DFT results

At the r²SCAN+D3(BJ) level, In4Ga4Se7Te in P1, triclinic shows a computed widest gap in the density of states around EF of 0.855 eV and a computed E_LUMO − E_HOMO of 0.855 eV.